Calculated properties

[LAK] hexagonal Ir₃Zr₅ [P6₃/mcm], r2SCAN-optimized geometry: ρλ along the a axis at constant λ = 27.4 ×10⁻¹⁶ Ω m², ρ₀λ product along c (constant mean free path approximation) = 11.7 ×10⁻¹⁶ Ω m², ρ×λ figure of merit (constant mean free path, from the isotropic average of the conductivity tensor) = 19.0 ×10⁻¹⁶ Ω m²
[transition-state theory on r²SCAN+rVV10] pristine C54-TiSi₂(001), reaction butanal → C4H7O* + H* (by C-H scission), cell footprint 1.57 nm², gas pressure set to 10 Pa (remark: this method missed its lab check on sticking probabilities; other bonds change too; the slab has a lower form): base-10 logarithm of the reverse rate coefficient in s⁻¹ at 250 °C = 8.7, log10 of the reaction probability at 250 °C = 0.0
[PBEsol + a wind-force scattering model] hexagonal Ru (ruthenium) [P6₃/mmc], vacancy-mediated jump of one Ta solute atom into an adjacent vacant Ru site, d = 2.64 Å, Δ(x, y, z) = (0.33, 0.67, 0.5) in fractional coordinates (remark: the same calculation in r2SCAN missed its lab check; its sign is often wrong in transition metals): electromigration wind-force coefficient K, Z*_wind × ρ, with j parallel to the jump vector (negative = force in the direction of electron flow) = 107 μΩ·cm
[r²SCAN+rVV10] polar Pca2₁ phase of ZrO₂ with 6.25 cat.% Ce, (001)-oriented film at 0% epitaxial strain, biaxial, one Zr₃₀Ce₂O₆₄ special quasirandom structure, uniform switching through the t-phase: mean anion–cation relative displacement = 0.556 angstrom, mean effective charge of an anion over its switching displacement = -1.96 e
[hybrid DFT (HSE06)] α-Ga2O3 [R-3c], Hf on Ga's site, charge +1: on-site force constant of Hf along the softest direction = 25.1 eV/Å², Hf self-force constant in the principal direction of intermediate stiffness = 29.5 eV/Å², maximum principal value of the onsite force-constant tensor Φii of the hafnium atom = 29.5 eV/Å²
[DFT (LDA)] w-GaN:Sc with Sc at 29.2% of cation sites, 0 GPa, one Ga₃₄Sc₁₄N₄₈ quasirandom supercell, spatially uniform +P to −P switching through P6_3/mmc: spontaneous polarisation along c, taken as half the switched charge = 121.5 μC cm⁻²
[DFT (r2SCAN)] hexagonal boron nitride, vacancy–oxygen defect pair (Va_{B}–O_{N}), -2 charge state, lattice parameters fixed at experimental values: Bader partial charge q on one nitrogen atom lying 3.0 Å from the defect center = -2.20 e, average partial charge from Bader analysis of 3 nitrogen atoms 3.1 Å away from the defect center = -2.22 e, average partial charge from Bader analysis of 3 boron atoms 3.2 Å away from the defect center = 2.23 e, Bader partial charge q on one boron atom lying 3.6 Å from the defect center = 2.21 e, Bader partial charge q on one nitrogen atom lying 3.6 Å from the defect center = -2.21 e, average partial charge from Bader analysis of 2 nitrogen atoms 4.0 Å away from the defect center = -2.20 e
[r²SCAN+rVV10] hydrogen-terminated Si(111) surface, reaction Ge2H6(g) + H* → GeH3* + GeH4(g) (exchange with a surface group; the molecule's Ge atom gives one of its own H atoms to the leaving group, and takes the surface's) at a surface Si atom, 1.15 nm² surface cell (remark: not checked against measurements): adsorption energy before reaction (negative if bound) = -0.20 eV, ΔE_rxn from the separated reactants to the separated products = -0.17 eV, reaction energy from separated reactants to adsorbed products, before desorption = -0.32 eV, energy of desorption of the gaseous product = 0.15 eV